* In1 N2 Sc1 (Pmmn, #59): DFT-PBE calculated band gap 1.6 eV
* Ba3 P4 (Fdd2, #43), (010)-oriented surface, 4.6-Å-thick slab: PBE+D4 calculated band gap 1.0 eV
* Ge4 Nb1 Si2 Ta2, (001) slab, ~13 Å thick, indexed on the ordered crystal's axes, outermost Ge replaced by C: DFT-PBEsol calculated band gap 0.0 eV
* C1 Ge1 (P-6m2, #187): DFT (LDA) calculated band gap 1.3 eV
* Bi5SbTe3Se6, sheet: hybrid DFT (HSE06) calculated band gap 1.1 eV
* N1 Sr2 (R-3m, #166), (11-20)-oriented surface, 9.5-Å-thick slab: r2SCAN+D3(BJ) calculated band gap 0.0 eV
* ferroelectric LiTaO3 (R3c), (11-20) surface, 10.3 Å film: PBE0@PBE calculated band gap 6.0 eV [measured: bulk LiTaO3 (R3c): band gap = 4.7 eV]
* Gd1 In1 O3 (C2/m, #12): DFT-PBE calculated band gap 2.3 eV
* Bi5 Sb1 Se9, two-dimensional crystal: DFT (r2SCAN) calculated band gap 1.0 eV
* 3R-WS2: HSE06@PBE calculated band gap 1.3 eV [measured: optical gap = 2.07 eV (3R)]
* Mo1 S4 Te4 W3 (Pm, #6): DFT (LDA) calculated band gap 0.4 eV
* Mg1 O2 Zn1 (Pmn21, #31), (100)-oriented surface, 5.0-Å-thick slab: PBE+D3(BJ) calculated band gap 2.3 eV [measured: Mg0.5Zn0.5O (alloy): band gap = 4.5 eV (film)]